First-principles data

According to r2SCAN, tetragonal Ir3RuLa2Ge4 (P-4m2) has a volume-normalized absorption cross section of a small nanosphere in water (400–700 nm) of 17 μm²/μm³ and a volume-normalized absorption cross section of a small nanosphere in water (700–1350 nm) of 5.9 μm²/μm³.